KLaNb2O6 (space group P4/mmm) / DFT (r2SCAN) (remark: doubtful: it includes the strain energy of another functional's geometry) / ΔH$_{f}$: -3.05 eV atom⁻¹
Ni2In-type BaH$_{2}$ / PBE+D3(BJ) (remark: doubtful: it includes the strain energy of another functional's geometry) / ΔH$_{f}$: -0.55 eV atom⁻¹ [observed: BaH2 (Pnma): formation enthalpy -40.8 kcal/mol (298 K)]
Hf2TiCN2 (space group Imm2) / PW91 / ΔH$_{f}$: -1.69 eV atom⁻¹
Rh2Bi (space group Fm-3m) / DFT (r2SCAN) / ΔH$_{f}$: 0.10 eV atom⁻¹
GdCo6Ge6 (space group Cmcm) / PBE+U / ΔH$_{f}$: -0.32 eV atom⁻¹
Zr$_{2}$S$_{2}$SeTe (space group P3m1) / DFT (LDA) (remark: doubtful: it includes the strain energy of another functional's geometry) / ΔH$_{f}$: -1.40 eV atom⁻¹
Al$_{2}$InBi$_{3}$ (space group P6/mmm) / PET-OMat-S (machine-learned potential) / ΔH$_{f}$: 0.22 eV atom⁻¹
NaInPCl (space group P-6m2) / revPBE (remark: doubtful: it includes the strain energy of another functional's geometry) / ΔH$_{f}$: -0.34 eV atom⁻¹